Computed values

According to optB88-vdW//rev-vdW-DF2, *CH₃NCH → *CH₃N + *CH on the Si-terminated (111) facet of C54-TiSi₂ (remark: the same calculation in rev-vdW-DF2 missed its lab check; the surface itself rearranges) has a transition-state energy relative to the adsorbed reactant of 0.93 eV.
At the optB88-vdW//rev-vdW-DF2 level, the Pt(CH₃)₂* → Pt(CH₃)* + CH₃* reaction on silicon-terminated PtSi(011) (axes b < a < c) (remark: the same calculation in rev-vdW-DF2 missed its lab check; a pose with a barely broken bond is lower; the barrier may be too low, as DFT didn't follow the whole path; an earlier saddle may be higher; the top lies below the separated reactants or products) shows a transition-state energy relative to the adsorbed reactant of -0.03 eV.
At the rev-vdW-DF2 level, the reaction SiF2N(CH3)2* → N(CH3)2* + SiF2* on Ru/Si-terminated CsCl-type RuSi(110) (remark: this method missed its lab check) shows a transition-state energy relative to the adsorbed reactant of 1.10 eV.
At the optB88-vdW//rev-vdW-DF2 level, Mo(PF₃)₂* → Mo(PF₃)* + PF₃* on the Si-terminated (101̄1) surface of hexagonal MoSi₂ (remark: the same calculation in rev-vdW-DF2 missed its lab check; only an estimate, as no saddle converged) shows a transition-state energy relative to the adsorbed reactant of 1.30 eV.
At the rev-vdW-DF2 level, the reaction CH3CH2CH2C* → CH3CH2CHC* + H* on Al-terminated θ-CuAl2(001) (remark: this method missed its lab check; the surface itself rearranges) shows a transition-state energy relative to the adsorbed reactant of 1.15 eV.
At the r2SCAN+rVV10//rev-vdW-DF2 level, the elementary step SiHF₂* + * → SiF₂* + H* on Rh(211) (remark: the same calculation in rev-vdW-DF2 missed its lab check; the saddle is mainly another motion than the bond's breaking; the slab's lower magnetic state isn't used) shows a transition-state energy relative to the adsorbed reactant of 0.03 eV.
According to rev-vdW-DF2, the reaction SiC* → C* + Si* on Si-terminated NiSi2(111) (remark: this method missed its lab check; the surface itself rearranges) has a transition-state energy relative to the adsorbed reactant of 0.91 eV.
At the optB88-vdW//rev-vdW-DF2 level, the reaction Ru(CH2CHCHCH2)(PhEt)* → Ru(CH2CHCHCH)(PhEt)* + H* on Ru(0001) precovered with 1.3 PhEt per nm² (1.59 nm² cell, PhEt: ethylbenzene) (remark: the same calculation in rev-vdW-DF2 missed its lab check on clean surfaces' barriers) shows a transition-state energy relative to the adsorbed reactant of 0.54 eV, an E_TS − E(gas-phase reactant) of -2.11 eV and a transition-state destabilization relative to the clean surface, both energies referenced to the gas (positive = less stable) of 0.49 eV.
At the r2SCAN+rVV10//rev-vdW-DF2 level, splitting of Ti(HBr)NBr₃* into TiNBr₃* + HBr* on the mixed nitrogen/titanium-terminated TiN(100) surface (remark: the same calculation in rev-vdW-DF2 missed its lab check; freeing the products takes more than this barrier; only an estimate, as no saddle converged; a reactant or product has no intact minimum) shows a transition-state energy relative to the adsorbed reactant of 0.19 eV.
At the rev-vdW-DF2 level, the reaction CF* → C* + F* on Mo(110) (remark: this method missed its lab check) shows a transition-state energy relative to the adsorbed reactant of 0.64 eV.
At the RPBE//rev-vdW-DF2 level, the reaction TaH(Cp)* → TaH* + (Cp)* on Si-terminated TaSi2(10-12) shows a transition-state energy relative to the adsorbed reactant of 3.04 eV.
At the optB88-vdW//rev-vdW-DF2 level, dissociation of adsorbed Ir(cyclo[C(CH₂)CHCHCHCH]) into Ir* and cyclo[C(CH₂)CHCHCHCH]* on Ir(111) (remark: the same calculation in rev-vdW-DF2 missed its lab check) shows a transition-state energy relative to the adsorbed reactant of 1.14 eV.
At the r2SCAN+rVV10//rev-vdW-DF2 level, the elementary step Al(CH₃)Br* + * → Al(CH₃)* + Br* on W(110) (remark: the same calculation in rev-vdW-DF2 missed its lab check; a bond is so stretched that an adsorbate may be little more than its pieces) shows a transition-state energy relative to the adsorbed reactant of 0.05 eV.
According to rev-vdW-DF2, the elementary step BH₃* + * → BH₂* + H* on Co(0001) (remark: this method missed its lab check) has a transition-state energy relative to the adsorbed reactant of 0.33 eV and an E_TS − E(gas-phase reactant) of -2.01 eV.
At the r2SCAN+rVV10//rev-vdW-DF2 level, the elementary step C5H6* → C5H5* + H* on the Al/Rh-terminated (110) surface of RhAl (remark: the same calculation in rev-vdW-DF2 missed its lab check) shows a transition-state energy relative to the adsorbed reactant of 0.95 eV and an E_TS − E(gas-phase reactant) of -0.98 eV.
According to RPBE//rev-vdW-DF2, OCH(O)NCHO(a) → NCHO(a) + HCOO(a) on the copper (111) surface has a transition-state energy relative to the adsorbed reactant of 0.40 eV.
According to optB88-vdW//rev-vdW-DF2, SiF₃CH₃(a) → SiF₂CH₃(a) + F(a) on the Si-terminated (112) face of the tetragonal polymorph of WSi₂ (remark: the same calculation in rev-vdW-DF2 missed its lab check) has a transition-state energy relative to the adsorbed reactant of 1.03 eV and an E_TS − E(gas-phase reactant) of 0.65 eV.
According to rev-vdW-DF2, the reaction AlH2(Me-amd)* → AlH(Me-amd)* + H* on Al/Ni-terminated NiAl(110) (Me-amd: N,N'-dimethylacetamidinate) (remark: this method missed its lab check) has a transition-state energy relative to the adsorbed reactant of 0.05 eV and an E_TS − E(gas-phase reactant) of -2.10 eV.
According to RPBE//rev-vdW-DF2, Al(CH₃)BrCl* → Al(CH₃)Cl* + Br* on the Al-terminated Al₃Ta(110) surface has a transition-state energy relative to the adsorbed reactant of 0.34 eV and an E_TS − E(gas-phase reactant) of -0.84 eV.
At the rev-vdW-DF2 level, the reaction Ti(CH3C(CH2)CH3)Cl3* → TiCl3* + CH3C(CH2)CH3* on Al-terminated γ-TiAl(110) (remark: this method missed its lab check) shows a transition-state energy relative to the adsorbed reactant of 0.39 eV.
At the RPBE//rev-vdW-DF2 level, the reaction O2* → 2 O* on Si-terminated IrSi(011) (axes b < a < c) (remark: it probably has a faster way to split) shows a transition-state energy relative to the adsorbed reactant of 0.01 eV and an E_TS − E(gas-phase reactant) of -1.65 eV.
At the optB88-vdW//rev-vdW-DF2 level, the reaction Me-amd* → CH3NC(CH2)NCH3* + H* on Si-terminated MnP-type RhSi(011) (axes b < a < c) (Me-amd: N,N'-dimethylacetamidinate) (remark: the same calculation in rev-vdW-DF2 missed its lab check) shows a transition-state energy relative to the adsorbed reactant of 1.23 eV.
According to optB88-vdW//rev-vdW-DF2, the reaction Me-amd* → CH3NC(CH3)NCH2* + H* on Al/Co-terminated CoAl(110) (Me-amd: N,N'-dimethylacetamidinate) (remark: the same calculation in rev-vdW-DF2 missed its lab check; the program warned about an electronic state) has a transition-state energy relative to the adsorbed reactant of 0.48 eV.
According to optB88-vdW//rev-vdW-DF2, the reaction CH3N(CH)CH2* → CH3N(CH)CH* + H* on Al/Ir-terminated IrAl(110) (remark: the same calculation in rev-vdW-DF2 missed its lab check) has a transition-state energy relative to the adsorbed reactant of 0.95 eV.
According to rev-vdW-DF2, the decomposition of adsorbed Si₂H₆ to adsorbed SiH₃SiH₂ and adsorbed H on silicon-terminated TiSi(210) (indexed with b < c < a) (remark: this method missed its lab check; an adsorbate has partly split; the barrier may be far too high, as the path may not begin at the reactant's lowest pose) has a transition-state energy relative to the adsorbed reactant of 0.52 eV.
According to r2SCAN+rVV10//rev-vdW-DF2, the surface reaction NH(ads) → H(ads) + N(ads) on Si/Ti-terminated Ti₅Si₃(0001) (remark: the same calculation in rev-vdW-DF2 missed its lab check; run without spin, with rev-vdW-DF2's change with spin added; the program warned about an electronic state) has a transition-state energy relative to the adsorbed reactant of 1.02 eV.
At the RPBE//rev-vdW-DF2 level, splitting of Co(CO)₂(NO)* into Co(CO)(NO)* + CO* on the mixed cobalt/silicon-terminated CoSi(100) surface shows a transition-state energy relative to the adsorbed reactant of 0.07 eV.
At the rev-vdW-DF2 level, the reaction AlBr2I* → AlBr2* + I* on Al/Sc-terminated Al3Sc(111) (remark: this method missed its lab check; the saddle has no imaginary mode on a rigid slab) shows a transition-state energy relative to the adsorbed reactant of 0.10 eV and an E_TS − E(gas-phase reactant) of -2.16 eV.
At the rev-vdW-DF2 level, the formation of MoO(NH)* and O* from MoO₂(NH)* on the Mo/N-terminated β-Mo₂N(001) slab (remark: this method missed its lab check; the saddle has no imaginary mode on a rigid slab) shows a transition-state energy relative to the adsorbed reactant of 0.93 eV.
At the optB88-vdW//rev-vdW-DF2 level, the reaction Ni(iPr-dad)2* → Ni(iPr-dad)* + iPr-dad* on Ni-terminated δ-Ni2Si(100) (axes b < a < c) (iPr-dad: 1,4-diisopropyl-1,4-diazabutadiene) (remark: the same calculation in rev-vdW-DF2 missed its lab check) shows a transition-state energy relative to the adsorbed reactant of 0.97 eV and an E_TS − E(gas-phase reactant) of -1.34 eV.
At the RPBE//rev-vdW-DF2 level, the reaction SiH2Cl* → SiHCl* + H* on Co/Si-terminated CoSi2(110) shows a transition-state energy relative to the adsorbed reactant of 0.05 eV.